DFT results

Task: estimate the r²SCAN result for an Ir_{Ga} center in ordered Ga0.25Al0.75P (space group P-43m) (ordered alloy).
Answer: distance from the Ir atom to its nearest neighbour, P (charge +2) 2.28 Å, displacement of the Ir atom from the lattice site (charge +2) 0.01 Å, distance from the Ir atom to its nearest neighbour, P (charge +1) 2.30 Å, displacement of the Ir atom from the lattice site (charge +1) 0.06 Å, distance from the Ir atom to its nearest neighbour, P (charge -1) 2.34 Å and displacement of the Ir atom from the lattice site (charge -1) 0.00 Å